Simulation summary

- BiSbSe3, freestanding sheet: optB86b-vdW E_vac − E_VBM 5.88 eV
- lead zirconium sulfide (PbZrS3) in Pnma: PBE calculated bandgap energy 1.35 eV
- FePS3, freestanding sheet: HSEsol maximum site-projected spin moment 3.499 Bohr magnetons
- PdNi2 intermetallic in P6_3/mmc: PBEsol total magnetic moment per atom 0.52 μB/atom